Compound & Space group & System & Functional & Remark & Result \\
\hline
ScCuB & Cmcm & - & r²SCAN+D3(BJ)-ATM & - & formation energy -0.53 eV/atom \\
V$_2$CdBr$_6$ & - & neutral Br vacancy (next to 3 V) in a sheet, 27-atom supercell & HSE06 & not the ground state & calculated widest gap near the Fermi level 1.784 eV; calculated gap between filled and empty levels 1.784 eV; net spin moment of the cell 19 μB; largest spin moment on one atom 2.805 μB \\
RbK2Ag3C6 & C2/m & - & r2SCAN & - & mean electron effective mass 0.59 m_e \\
TaPt$_2$ & - & (001)-oriented film, ~8 Å thick ({11-20} of the parent hexagonal lattice) & r2SCAN & - & calculated band gap 0.00 eV \\
ordered RbCl$_{0.8}$I$_{0.2}$(100) surface & C2/m & 13.6 Å thick film & HSE06 & - & electron affinity 0.94 eV \\
Pd$_5$CdP & P4/mmm & substitutional As impurity at the P site, 1 of 4 replaced & r²SCAN+SOC & - & density of states within about 0.4 eV of the Fermi level 0.375 states/eV per atom \\
ordered YSc$_{0.5}$Al$_{0.5}$N$_2$ & C2/m & substitutional Hf impurity at the Y site, 1 of 8 replaced & HSE06 & - & substitution energy -0.59 eV \\
RhCuZn$_6$ & Pmm2 & neutral Rh vacancy, vs. pure elements, 32 atoms/cell & PBEsol & - & formation energy 1.67 eV \\